DFT results

Crystal	Space group	Method	Result
orthorhombic Ba2InZrTe5	Cmc21, #36	r2SCAN+rVV10	d_NN(In–Te) 2.73 angstrom; d_NN(Zr–Te) 2.85 angstrom; d_NN(Ba–Te) 3.45 angstrom
orthorhombic Mn8Co2C	Pmmm, #47	r2SCAN	d_NN(Mn–C) 2.02 angstrom; d_NN(Mn–Co) 2.53 angstrom; minimum Mn–Mn interatomic distance 2.53 angstrom
TiPt2Zn2Ga	Pmc21	r2SCAN	d_NN(Pt–Ga) 2.54 angstrom; d_NN(Pt–Zn) 2.55 angstrom; d_NN(Ti–Pt) 2.62 angstrom; minimum Zn–Zn interatomic distance 2.72 angstrom
monoclinic Ti4Ta2Zn3C3	C2/c, #15	r2SCAN	d_NN(Ti–C) 2.10 angstrom; d_NN(Ta–C) 2.12 angstrom; d_NN(Ta–Zn) 2.81 angstrom
monoclinic V3O5F	P2/m, #10	r2SCAN+U	d_NN(V–O) 1.75 angstrom; d_NN(V–F) 2.07 angstrom
hexagonal Hf9Mo4B	P63/mmc, #194	r2SCAN	d_NN(Hf–B) 2.53 angstrom; minimum Mo–Mo interatomic distance 2.68 angstrom; d_NN(Hf–Mo) 2.86 angstrom
monoclinic Pb5CdBr12	C2/m, #12	r2SCAN+rVV10	d_NN(Cd–Br) 2.80 angstrom; d_NN(Pb–Br) 3.02 angstrom
monoclinic RaCo2(PO4)2·H2O	C2, #5	r2SCAN+U	d_NN(H–O) 0.97 angstrom; d_NN(P–O) 1.53 angstrom; d_NN(Co–O) 2.02 angstrom; d_NN(Ra–O) 2.83 angstrom
MgSb4Se7	C2/m	r2SCAN+rVV10	d_NN(Sb–Se) 2.62 angstrom; d_NN(Mg–Se) 2.64 angstrom
tetragonal Y5CoSe4	I4/m, #87	r2SCAN	d_NN(Y–Co) 2.59 angstrom; d_NN(Y–Se) 2.88 angstrom
rhombohedral Er7FeI12	R-3, #148	r2SCAN+rVV10	d_NN(Er–Fe) 2.55 angstrom; d_NN(Er–I) 2.99 angstrom
tetragonal ScRh4ZnIn2	P4/mmm, #123	r2SCAN	d_NN(Rh–In) 2.70 angstrom; d_NN(Rh–Zn) 2.70 angstrom; d_NN(Sc–Rh) 2.76 angstrom
cubic CaLaCuGa	F-43m, #216	r2SCAN	d_NN(Ca–Cu) 3.17 angstrom; d_NN(La–Cu) 3.17 angstrom; d_NN(La–Ga) 3.17 angstrom
tetragonal Sr4Mn3O10	I4/mmm, #139	r2SCAN+U	d_NN(Mn–O) 1.90 angstrom; d_NN(Sr–O) 2.51 angstrom
KNaAgPS4	I-4	r2SCAN	d_NN(P–S) 2.06 angstrom; d_NN(Ag–S) 2.57 angstrom; d_NN(Na–S) 2.77 angstrom; d_NN(K–S) 3.34 angstrom
tetragonal MgSn4	I4/mmm, #139	r2SCAN	minimum Sn–Sn interatomic distance 2.90 angstrom; d_NN(Mg–Sn) 2.96 angstrom
Y6Co2Ge	Immm	r2SCAN	minimum Co–Co interatomic distance 2.20 angstrom; d_NN(Y–Co) 2.73 angstrom; d_NN(Y–Ge) 3.03 angstrom
monoclinic IrAsP	P21/c, #14	r2SCAN	d_NN(As–P) 2.35 angstrom; d_NN(Ir–P) 2.40 angstrom
tetragonal ZrMnAs2	P4/nmm, #129	r2SCAN	d_NN(Mn–As) 2.57 angstrom; minimum As–As interatomic distance 2.69 angstrom; d_NN(Zr–As) 2.85 angstrom
trigonal CsLiTeBr6	P312, #149	r2SCAN+rVV10	d_NN(Li–Br) 2.71 angstrom; d_NN(Te–Br) 2.72 angstrom; d_NN(Cs–Br) 3.56 angstrom
Ba3U2PuO9	Cm	r2SCAN+U	d_NN(U–O) 2.08 angstrom; d_NN(Pu–O) 2.28 angstrom; d_NN(Ba–O) 2.70 angstrom
monoclinic Cu3As4O6F6	Cm, #8	r2SCAN	d_NN(As–O) 1.79 angstrom; d_NN(Cu–F) 1.90 angstrom; d_NN(Cu–O) 1.95 angstrom
rhombohedral Ba8PdAu3	R-3m, #166	r2SCAN+rVV10	d_NN(Ba–Pd) 3.16 angstrom; d_NN(Ba–Au) 3.23 angstrom
Rb2CeUO6	Fm-3m	r2SCAN	d_NN(U–O) 2.09 angstrom; d_NN(Ce–O) 2.26 angstrom; d_NN(Rb–O) 3.08 angstrom